Calculated properties

We ran DFT (r2SCAN) on Si-doped polar orthorhombic HfO₂ (Pca2₁) with Si on 6.25% of cation sites ((001) layer under equibiaxial strain of 0%, one Hf₃₀Si₂O₆₄ special quasi-random cell, domain-wall-free polarization reversal through the tetragonal phase) (remark: the same calculation in r2SCAN+rVV10 missed its lab check; the tetragonal structure is distorted; real films switch at far lower fields) and found that its intrinsic E_c from the steepest slope of the path (forward) is 10.3 MV/cm and its intrinsic coercive field for backward switching, from the steepest slope of the energy path is 14.9 MV/cm. We ran DFT (r2SCAN) on the Mg-F pair (Mg_Zn–Fᵢ) in ZnGaInO₄ (P2/m) (Ga and Zn ordered in rows, charge -1, atom: Mg with 1 F at 1.91 Å and 5 O at 2.01 to 2.21 Å, part of the defect) and found that its ground-state q_Bader(Mg) is 1.69 e. When Cu at the (11-23)[1-100] symmetric tilt grain boundary in hcp Ru (one solute atom per 0.83 nm²) is calculated with DFT (r2SCAN) (remark: not checked against measurements; the host has moments that may be an artifact), the solute energy at the most stable free-surface site on either side of the fracture, relative to substitutional solution in bulk Ru (negative = segregates) is -1.48 eV. When Si substituting for W in free-standing monolayer 2H-WSe₂ is calculated with hybrid DFT (HSE06) (remark: such sites, shapes and spins missed their lab check), the d_NN(Si–Se), q = -1 is 2.36 angstrom, the Bader partial charge on the Si atom, cell charge -1 is 1.75 e, the net spin magnetic moment (q = -2) is 0.0 Bohr magnetons, the d_NN(Si–Se), q = -2 is 2.45 angstrom and the Bader partial charge on the Si atom, cell charge -2 is 1.80 e.